saddle point for the gas-phase SiBr3CH3 + Al(CH3)3 → SiBr2(CH3)2 + Al(CH3)2Br ligand-exchange reaction, singlet path
functional: ωB97X-D3(BJ)
forming Al–Br bond length: 2.44 angstrom
Mayer bond order between the bond-forming Al and Br atoms: 0.56